Calculated properties

| Compound | Symmetry | Case | Theory | Volume [Å^3/atom] |
|---|---|---|---|---|
| Hg4SSe2Te | Cm | - | LDA | 29 |
| Ti2CO2 | I-4m2 | at 6 GPa | PBE | 12 |
| NiFe3B4 | Imm2 | +2.4% biaxial strain in the (010) plane | SevenNet-l3i5 (machine-learned potential) | 8 |
| AlGa2PAs2 | Cm | -1% biaxial strain in the (001) plane | GFN1-xTB (tight binding) | 22 |
| InCuO | C2/m | - | PBE | 18 |
| rock-salt HfC | - | - | LDA | 12 |
| Ga4PAsSb2 | P1 | P1 order with 58% unlike pairs | SevenNet-l3i5 (machine-learned potential) | 26 |
| Fe3GeS4O | P-6m2 | - | PBE | 17 |